Simulation summary

When interstitial Al in C in Fd-3m (in the lowest form on its migration path) is calculated with DFT (PBEsol) (remark: the same calculation in r2SCAN missed its lab check), the V$_{rel}$ (q = +1, E$_F$ = VBM) is 15.2 Å^3 and the relaxation volume of the defect with charge +1, electron chemical potential at the CBM is 16.0 Å^3. When the reaction Al-O + NH3 → Al-NH2 + H-O of one molecule with one Al-O bond in a-HfAl$_2$O$_5$ (at one 1.83 Å bond picked for a low transition state and for a low product, with the attacked Al bonded to 4 O, and the leaving O to 2 Al and 1 Hf at angles of 109° and 132° to the bond) is calculated with transition-state theory on r²SCAN+rVV10 (remark: not checked against measurements; a learned potential made the glass; other bonds change too; the search is unsure in glasses with a metal; includes the molecule's move from another atom, where it may react more easily; no tunnelling or back reaction), the log10 of the reaction rate constant k in s⁻¹ at 400 °C, starting from the molecular precursor state beside the bond is 7.2 and the log10 of the reaction rate constant k in s⁻¹ at 900 °C, starting from the molecular precursor state beside the bond is 9.7. When an orthorhombic (Pca2_1) Hf$_{0.5}$Zr$_{0.5}$O$_2$(001) ferroelectric capacitor with O-terminated RuO$_2$(100) electrodes at zero bias (8 cation planes thick, ordered alloy, rutile RuO2 strained to fit the film, abrupt single-domain model, polarization counted from cubic fluorite, polarized from bottom to top, with one O vacancy in the outermost layer at the top interface, one per 79 Å², neutral cell, planes counted from the interface that the polarization points away from) is calculated with r²SCAN+rVV10 (remark: not checked against measurements; the film became distorted at an interface), the average atoms-in-molecules (AIM) charge per cation in cation layer 1 is 2.65 e, the average atoms-in-molecules (AIM) charge per cation in cation layer 2 is 2.67 e, the average atoms-in-molecules (AIM) charge per cation in cation layer 3 is 2.68 e, the average atoms-in-molecules (AIM) charge per cation in cation layer 4 is 2.67 e, the average atoms-in-molecules (AIM) charge per cation in cation layer 5 is 2.67 e and the average atoms-in-molecules (AIM) charge per cation in cation layer 6 is 2.67 e. We ran transition-state theory on ωB97M-V//r²SCAN+rVV10 on the reaction NH2* + MeSO3H → O3SMe* + NH3 (MeSO3H = methanesulfonic acid) on amorphous Si$_3$N$_4$ with 4.3×10¹⁴ cm⁻² NH$_2$ and 4.3×10¹⁴ cm⁻² NH (supercell area 1.16 nm², p$_{gas}$ = 10 Pa) (remark: r2SCAN+rVV10 missed its lab check on sticking probabilities; its edge-sharing tetrahedra may be unusually reactive; one patch of a glass that a learned potential made; the slab has a lower form) and found that its Arrhenius activation energy at 250 °C, relative to the adsorbed state is 0.47 eV, its log10 of the first-order rate constant for reaction of the adsorbed species, in s⁻¹, at 250 °C is 7.7, its base-10 logarithm of the reverse rate coefficient in s⁻¹ at 250 °C is 3.1 and its log10 γ (γ = reaction probability per collision) at 250 °C is -0.5. We ran transition-state theory on optB88-vdW//r²SCAN+rVV10 on tricarbonyl(trimethylenemethane)ruthenium adsorbed on a full inhibitor layer of methanesulfonic acid (bound by MeSO3H → CH3SO3* + ½ H2; 5.7 per nm²), less one molecule per cell, on bare Ru(0001) (1.57 nm² cell) (remark: not checked against measurements; with estimated vibrations) and found that its molecular desorption activation energy from the local Arrhenius slope at 250 °C is 0.68 eV, its 150 °C rate constant for desorption as the intact molecule, as log10(k/s⁻¹) is 9.5, its 250 °C rate constant for desorption as the intact molecule, as log10(k/s⁻¹) is 11.0 and its 350 °C rate constant for desorption as the intact molecule, as log10(k/s⁻¹) is 12.1. We ran rev-vdW-DF2 on MoO2(C2H5)F adsorbed on Mo(110) (remark: some starts fell apart, so it may be short-lived) and found that its net Bader charge of the adsorbate is -2.06 e, its ΔWF on adsorption, 1.12 nm² per adsorbate is -0.05 eV and its highest harmonic wavenumber of the adsorbate is 3002 cm^-1. We ran LAK on r²SCAN geometries on an O atom (neighbours Ga at 1.87 Å (which has 4 O), Ga at 1.88 Å (4 O), Zn at 2.01 Å (5 O); H at 2.16 Å; 2.16 Å from the defect) at interstitial H (charge 0; as H on metal; nearest metals Zn at 1.9 Å, Ga at 1.9 Å, Ga at 2.2 Å, Ga at 2.9 Å and Zn at 2.9 Å) in amorphous gallium zinc oxide with an atomic Ga:Zn ratio of 5:1 (remark: a learned potential made the glass; this form is never the stable one in HSE06) and found that its s-orbital spin population in the atom's PAW sphere is 0.003 electrons and its p contribution to the atom's net spin in its projector augmented-wave (PAW) sphere is 0.090 electrons. When the Al$_{Sn}$–F$_{O}$ complex in cassiterite (stannic oxide) (lowest-energy configuration for each charge state) is calculated with DD-r²SCAN (remark: its two charges lie on unlike sites or axes; not checked against measurements), the (0/+) CTL above the VBM is 0.99 eV, the pressure dependence of the (+1/0) level above E$_V$, d(E$_T$ − E$_V$)/dP is -6 meV/GPa and the shift per unit pressure of the (+1/0) trap depth measured from the conduction band edge, E$_C$ − E$_T$ is 60 meV/GPa.